1. a-SiO2 (4.1 OH/nm²), HfI4 adsorbed on a full inhibitor layer of (dimethylamino)trimethylsilane (bound by SiMe3(NMe2) + H* → SiC3H9* + C2H7N; 2.8 per nm²), in-plane cell area 1.45 nm²: ωB97M-V//r²SCAN+rVV10 (remark: not checked against measurements; one patch of a glass that a learned potential made; the slab has a lower form) adsorption energy for molecular (undissociated) adsorption, negative if favorable -0.56 eV
2. a-Si3N4 with 4.3 NH2/nm² and 4.3 NH/nm², WCl5 adsorbed, in-plane cell area 1.16 nm²: HSE06-D3(BJ)//r²SCAN+rVV10 (remark: not checked against measurements; includes a surface proton's move; one patch of a glass that a learned potential made; the slab has a lower form) adsorption energy for molecular (undissociated) adsorption, negative if favorable -2.61 eV
3. pristine W(110), MoOCl4 adsorbed on a full inhibitor layer of acetylacetone (enol) (bound by Hacac → C5H7O2* + ½ H2; 2.7 per nm²), in-plane cell area 1.48 nm²: rev-vdW-DF2//r²SCAN+rVV10 (remark: not checked against measurements; the adsorbed precursor is ionized, so this holds only at about one per cell) adsorption energy for molecular (undissociated) adsorption, negative if favorable -1.42 eV
4. bare Ru(0001), tetraisopropoxohafnium adsorbed, 1.57 nm² cell: r²SCAN+rVV10 adsorption energy for molecular (undissociated) adsorption, negative if favorable -3.50 eV
5. bare TiN(100), MoOF4 adsorbed on a full inhibitor layer of aniline (bound by aniline → C6H6N* + ½ H2; 4.5 per nm²), 1.78 nm² cell: rev-vdW-DF2//r²SCAN+rVV10 (remark: not checked against measurements; the adsorbed precursor is ionized, so this holds only at about one per cell) adsorption energy for molecular (undissociated) adsorption, negative if favorable -0.72 eV